Calculated properties

Nb on Si's site in 3C-SiC in F-43m was studied in DD-RSH-CAM (remark: a further charge may be stable), where its most positive thermodynamically stable charge state equals 1 e and its lowest value of q among the stable charge states equals 0.00 e.
Within r²SCAN, an O atom (bonded to 1 In, 1 Ga and 2 Zn; 3.06 Å from the defect) at interstitial H (charge -1; as H on metal; nearest metals Zn at 1.8 Å, In at 2.0 Å, In at 2.4 Å, Ga at 2.7 Å and Ga at 2.7 Å) in InGaZnO4 quenched into the amorphous state at 3 K ps⁻¹ (remark: not checked against measurements; a learned potential made the glass; usually not the lowest form at this charge; without the cell's charged background, about 0.2 eV higher per unit of positive charge; with the core hole its sign may differ) is found to have an O 1s BE shift (initial state only) vs. mean O BE of the defect-free film of -0.06 eV and an initial-state O 1s core-level binding energy shift relative to the same atom in the defect-free structure of -0.06 eV.
Within ωB97M-V//ωB97X-D3(BJ), gaseous MoH (name: molybdenum monohydride) is found to have a spin multiplicity of the lowest electronic state of 6.
the reaction AsHBr2(g) + e⁻ → AsBr2(g) + H⁻(g) was studied in r2SCAN-D4//ωB97X-D3(BJ) (remark: not checked against measurements), where its 0 K thermochemical threshold energy equals 1.97 eV.